Computed values

Task: estimate the DFT-LDA result for a phosphorus dopant on a selenium site in MgHgSeTe (space group R3m, No. 160) (1/7 substitution) (remark: doubtful: it includes the strain energy of another functional's geometry).
Answer: energy of substitution 1.75 eV

Task: estimate the DFT (PBEsol) result for an iron dopant on a nickel site (next to 8 Al) in MnNi3Al2 (space group P4/mmm, No. 123) (1/12 substitution).
Answer: energy of substitution 0.63 eV

Task: estimate the DFT (PBEsol) result for an arsenic dopant on a phosphorus site in Pd5InP (space group P4/mmm, No. 123) (1/4 substitution).
Answer: energy of substitution 0.69 eV

Task: estimate the revPBE+D3(BJ) result for a mercury dopant on an indium site in InN (1/18 substitution) (remark: doubtful: it includes the strain energy of another functional's geometry).
Answer: energy of substitution 3.37 eV

Task: estimate the DFT (PBE) result for a selenium dopant on a phosphorus site in Na3As-type Li3P (1/6 substitution) (remark: doubtful).
Answer: energy of substitution -0.27 eV

Task: estimate the DFT (PBE) result for a fluorine dopant on an oxygen site (site 1 of 3) in ScLuAl2O6 (space group P-3m1, No. 164) (1/18 substitution).
Answer: energy of substitution 1.61 eV

Task: estimate the SevenNet-l3i5 (machine-learned potential) result for a gallium dopant on a germanium site (next to 1 Ge and 3 Si) in ordered Ge0.25Si0.75 (space group P3m1, No. 156) (1/9 substitution).
Answer: energy of substitution 0.21 eV

Q: What does r2SCAN meta-GGA give for Hg substituting for Al (site 2 of 5) in GaAl5N5P (space group P3m1) (1 in 15) (remark: doubtful: it includes the strain energy of another functional's geometry)?
A: The energy of substitution is 4.60 eV.

Task: estimate the PET-OMat-S (machine-learned potential) result for a cadmium dopant on a tin site in ζ′-Au5Sn (1/4 substitution).
Answer: energy of substitution -0.19 eV

Task: estimate the PET-OMat-S+D3(BJ) (machine-learned potential) result for a mercury dopant on an indium site (site 2 of 3) in In3GaSe3S (space group P3m1, No. 156) (1/12 substitution).
Answer: energy of substitution 1.03 eV

Task: estimate the MACE-MPA-0 (machine-learned potential) result for a tin dopant on an indium site (site 2 of 2) in ordered In0.75Ga0.25P (space group Amm2, No. 38) (1/12 substitution).
Answer: energy of substitution 0.65 eV

Task: estimate the MACE-MPA-0 (machine-learned potential) result for a sulfur dopant on an arsenic site (next to 1 Ga and 3 In) in CuPt-type In0.5Ga0.5As (1/14 substitution).
Answer: energy of substitution -0.43 eV

Task: estimate the DFT (PBE) result for a bromine dopant on a tellurium site in ordered ZnTe0.25S0.75 (space group P-43m, No. 215) (1/4 substitution).
Answer: energy of substitution 0.39 eV

Task: estimate the DFT (PBE) result for a gold dopant on a copper site in CuOsO3 (space group R-3c, No. 167) (1/8 substitution).
Answer: energy of substitution 2.47 eV

Q: What does DFT-LDA give for an indium dopant on a germanium site in ordered Ge1.5Si1.5N4 (space group P-6, No. 174) (1/6 substitution) (remark: doubtful: it includes the strain energy of another functional's geometry)?
A: The energy of substitution is 3.12 eV.

Task: estimate the DFT (PBE) result for an iron dopant on a cobalt site (site 1 of 2) in Co3NiSi8 (space group Pmmm, No. 47) (1/6 substitution).
Answer: energy of substitution 0.53 eV

Task: estimate the PBE+D3(BJ) result for a bismuth dopant on a titanium site in TiMoS3Se (space group P3m1, No. 156) (1/4 substitution).
Answer: energy of substitution 4.74 eV

Q: What does r2SCAN meta-GGA give for a gallium dopant on a lithium site in LiH (space group Fm-3m, No. 225) (1/27 substitution)?
A: The energy of substitution is 3.54 eV.

Task: estimate the DFT-LDA result for an yttrium dopant on a magnesium site in ordered Mg0.25Zn0.75O (space group P3m1, No. 156) (1/4 substitution) (remark: doubtful: it includes the strain energy of another functional's geometry).
Answer: energy of substitution -0.82 eV

Q: What does PET-OMat-S (machine-learned potential) give for an antimony dopant on an arsenic site in GaAs (1/16 substitution)?
A: The energy of substitution is 0.55 eV.

Q: What does DFT-LDA give for B substituting for C (next to 5 Ti and 1 Zr) in TiZrCN (space group P4mm) (1 in 8) (remark: doubtful: it includes the strain energy of another functional's geometry)?
A: The energy of substitution is 0.75 eV.

Task: estimate the PBE+D3(BJ) result for Pb substituting for Bi (site 1 of 3) in BiTe (space group P-3m1) (1 in 18).
Answer: energy of substitution -0.12 eV

Task: estimate the SevenNet-l3i5 (machine-learned potential) result for Au substituting for Ag in Ag (space group Fm-3m) (1 in 27).
Answer: energy of substitution -0.16 eV

Q: What does MS2 give for S substituting for N (site 1 of 2) in YSc2N3 (space group C2/m) (1 in 15) (remark: doubtful: it includes the strain energy of another functional's geometry)?
A: The energy of substitution is 0.48 eV.

Q: What does DFT (PBEsol) give for a chlorine dopant on an oxygen site in RuO2 (space group Pa-3, No. 205) (1/16 substitution)?
A: The energy of substitution is 2.81 eV.

Task: estimate the SevenNet-l3i5 (machine-learned potential) result for O substituting for N (site 2 of 6) in GaAl5N6 (space group Cm) (1 in 18).
Answer: energy of substitution -1.31 eV

Q: What does r2SCAN meta-GGA give for Cd substituting for Sc in LuScSi2O7 (space group C2) (1 in 4) (remark: doubtful: it includes the strain energy of another functional's geometry)?
A: The energy of substitution is 8.66 eV.

Task: estimate the optB86b-vdW result for a lead dopant on an indium site in InS (space group P63/mmc, No. 194) (1/16 substitution) (remark: doubtful: it includes the strain energy of another functional's geometry).
Answer: energy of substitution 1.35 eV

Q: What does r2SCAN meta-GGA give for an iron dopant on a tungsten site (site 1 of 4) in ordered WSe0.25Te1.75 (space group Pm, No. 6) (1/8 substitution) (remark: doubtful: it includes the strain energy of another functional's geometry)?
A: The energy of substitution is 1.37 eV.

Task: estimate the PBE+D3(BJ) result for a bismuth dopant on a tin site in HfSnPtSe6 (space group P3m1, No. 156) (1/4 substitution).
Answer: energy of substitution 0.82 eV

Q: What does vdW-DF-C09 give for a germanium dopant on a phosphorus site in Ag5PS4Cl2 (space group Amm2, No. 38) (1/4 substitution) (remark: doubtful: it includes the strain energy of another functional's geometry)?
A: The energy of substitution is 0.46 eV.

Task: estimate the MACE-MPA-0 (machine-learned potential) result for a bismuth dopant on a tin site in ordered Sn0.25Si0.25Ge0.5 (space group R3m, No. 160) (biaxial ε_∥ = +3% in (0001) ({111} in cubic indices), 1/7 substitution).
Answer: energy of substitution 0.48 eV